Computed values

## CHCHCHCCHCH* → CHCHCCHCHC* + H* on Rh(100)
RPBE//rev-vdW-DF2 results
activation barrier from the adsorbed reactant: 0.66 eV